- C1 Ge1 W2 (P6$_3$/mmc, hexagonal): optB88-vdW B$_0$ 222 GPa
- Nb2Tl (I4/mmm): HSE06 B$_0$ 145 GPa
- ordered Sr$_{0.5}$Ca$_{0.5}$BiO$_3$ (R3, rhombohedral): N12 B$_0$ 88 GPa
- Ge1 In1 S3 (C2/m, monoclinic): rVV10 B$_0$ 34 GPa
- Co1 Pt1 Si4 (R$\bar{3}$m, rhombohedral): HSE06 B$_0$ 184 GPa
- CuSiAsS (R3m): SevenNet-0 (machine-learned potential) B$_0$ 69 GPa
- SrAl2As2 (P63/mmc): PBEsol B$_0$ 59 GPa
- S3 Se3 Ti1 Zr2 (P3m1, trigonal): r2SCAN+rVV10 B$_0$ 37 GPa
- A15 Mo3Ge (Pm-3n): PBEsol B$_0$ 259 GPa
- In2Ga3P3Te3 (Pmm2): PBEsol B$_0$ 49 GPa
- ScIrCoGa (F-43m): PBEsol B$_0$ 188 GPa
- F6 Pt1 Rb1 (R$\bar{3}$m, rhombohedral): PBEsol B$_0$ 16 GPa
- ordered Mg$_{0.8}$Zn$_{0.2}$O (I4/m, tetragonal): PBEsol B$_0$ 163 GPa
- Ca1 I6 In2 Pb1 (R3, rhombohedral): HSE06 B$_0$ 15 GPa
- Ta2 V1 W1 (P4/mmm, tetragonal): PBEsol B$_0$ 227 GPa
- ordered Zn$_{0.5}$Hg$_{0.5}$S (P3m1, trigonal): PBEsol+U+D4 B$_0$ 70 GPa
- Hf1 S4 Sr2 (I4/mmm, tetragonal): PET-OMat-S (machine-learned potential) B$_0$ 61 GPa
- LiAlSn2O6 (R3): SevenNet-l3i5 (machine-learned potential) B$_0$ 125 GPa
- ordered NiSn$_{0.5}$Ge$_{1.5}$ (Pn$\bar{3}$m, cubic): MACE-MPA-0 (machine-learned potential) B$_0$ 102 GPa
- La4 N2 O3 (C2/m, monoclinic): PET-OMat-S+D3(BJ) (machine-learned potential) B$_0$ 88 GPa
- ordered In$_{0.8}$Al$_{0.2}$P$_{0.2}$As$_{0.8}$ (Imm2, orthorhombic): SOGGA11 B$_0$ 61 GPa
- Ag1 As4 Au2 Ba4 Cu1 (Imm2, orthorhombic): PET-MAD-S 1.6 (machine-learned potential) B$_0$ 52 GPa
- I4 Na2 Sr1 (C2/m, monoclinic): PET-OMat-S+D3(BJ) (machine-learned potential) B$_0$ 14 GPa
- Ag1 Al2 Ni1 (Fm$\bar{3}$m, cubic): PET-OMat-S (machine-learned potential) B$_0$ 128 GPa